Compound; Symmetry; Case; Method; Remark; Substitution energy [eV]
tetragonal Al3Zn4AgBa2; P-4m2, tetragonal; Pb_Ag defect, substitution level 1/4; PBEsol; -; -0.3
tetragonal MgAl2O4 (magnesium aluminate); I41/amd, tetragonal; W_Mg defect, substitution level 1/4; LDA; doubtful: it includes the strain energy of another functional's geometry; 9.8
In3GaSeS3; Pm; Sn substituting for In (next to 1 In and 3 S), 1 in 12; r2SCAN+rVV10; doubtful: the cells may be in different spin or electronic states, so their differences needn't come from the stated change; 1.4
tetragonal InZn2AgTe4; I-42m, tetragonal; Pb_In defect, substitution level 1/4; r2SCAN; -; 1.1
Zr2TaRh; P4/mmm; Hf substituting for Ta, 1 in 8; r2SCAN; -; -0.1
tetragonal Ga2InAg; P4/mmm, tetragonal; Au_Ag defect, substitution level 1/8; PBEsol; -; -0.4
Rb2Po3; Cc; Ba substituting for Rb (site 2 of 2), 1 in 12; r2SCAN+D3(BJ)-ATM+SOC; doubtful: it includes the strain energy of another functional's geometry; -1.6
tetragonal ordered Cd0.25Zn0.75Te; P-4m2, tetragonal; Cl_Te defect (next to 2 Cd and 2 Zn), substitution level 1/16; LDA; -; 0.3
monoclinic ordered Zr0.5Ti0.5SnS4; P2/m, monoclinic; Br_S defect (next to 2 Sn and 1 Ti), substitution level 1/16; r2SCAN; doubtful: it includes the strain energy of another functional's geometry; -0.7
tetragonal Ga4MnTi; P4/mmm, tetragonal; Nb_Ti defect, substitution level 1/4; r2SCAN+rVV10; -; 0.8
tetragonal Fe2YSiP; I4mm, tetragonal; Ni_Fe defect, substitution level 1/10; LDA; doubtful: it includes the strain energy of another functional's geometry; 0.0
Cr4GeC2P; P-6m2; Se substituting for P, 1 in 4; HSE06; doubtful: it includes the strain energy of another functional's geometry; -0.2
KTl2Br3; C2/m; Te substituting for Br (site 2 of 2), 1 in 15; r2SCAN; -; 2.6
Ag2In2GeO6; C2/m; F substituting for O (4-fold site), 1 in 18; HSE06; doubtful: it includes the strain energy of another functional's geometry; 0.0
rhombohedral NiSrSi2; R-3m, rhombohedral; Sb_Si defect, substitution level 1/16; r2SCAN; -; 0.5
rhombohedral Al2Ti3; R-3m, rhombohedral; vanadium substitutional on Ti (next to 6 Al and 8 Ti), substitution level 1/21; r2SCAN; doubtful; 0.3
B1 aluminum nitride; -; Li_Al defect, substitution level 1/27; OFR2; -; 3.8
trigonal HgCd2SSe2; P3m1, trigonal; Te_Se defect (next to 1 Cd and 3 Hg), substitution level 1/8; GAM; -; 0.3
monoclinic ordered Sn0.5Ge0.5Se0.75Te0.25; Pm, monoclinic; I_Te defect (3-fold site), substitution level 1/4; LDA; doubtful: it includes the strain energy of another functional's geometry; -0.3
wurtzite-stannite copper zinc germanium sulfide; -; Fe_Cu defect, substitution level 1/8; PBEsol; -; 0.9
monoclinic Sc2SrTe4; P21/m, monoclinic; Ag_Sr defect, substitution level 1/4; rev-vdW-DF2; doubtful: it includes the strain energy of another functional's geometry; 4.0
Pt3Ge2; Cmcm; Ta substituting for Ge (7-fold site), 1 in 12; LDA; doubtful: it includes the strain energy of another functional's geometry; 0.7
orthorhombic WYN2; Pnma, orthorhombic; O_N defect (next to 3 W and 3 Y), substitution level 1/16; PBEsol; -; -1.6
trigonal Zn2HgS2Te; P3m1, trigonal; P_Te defect (next to 4 Zn), substitution level 1/8; mBEEF; doubtful: it includes the strain energy of another functional's geometry; 0.7
Pb5Sn3Te8; Cmmm; Ge substituting for Pb (site 3 of 3), 1 in 10; N12; doubtful: the cells may differ in a second way, such as a distortion that only some of them made, so their differences needn't come from the stated change; 0.6
tetragonal AgSc5S8; I-4m2, tetragonal; P_S defect (next to 4 Sc), substitution level 1/16; MACE-MPA-0 (machine-learned potential); -; 1.9
MgZn3STe3; Amm2; Se substituting for S, 1 in 4; r2SCAN; -; -0.1
tetragonal Mg2SiO4 (magnesium orthosilicate); I41/amd, tetragonal; Nb_Mg defect, substitution level 1/8; PBEsol; -; 4.4
monoclinic ScY2LaP4; P2/m, monoclinic; Si_P defect (next to 1 La, 2 Sc and 3 Y), substitution level 1/16; PBEsol; -; 2.4
tetragonal ZnNiIrNb; I-4m2, tetragonal; Al_Ni defect, substitution level 1/8; PBEsol; -; 0.2
L12 PdCu3; Pm-3m; Fe substituting for Cu, 1 in 24; PET-OMat-S (machine-learned potential); -; 0.5
Sn3Br2I4; P-3m1; Ag substituting for Sn (next to 3 Br and 3 I), 1 in 12; r2SCAN+rVV10; -; 1.4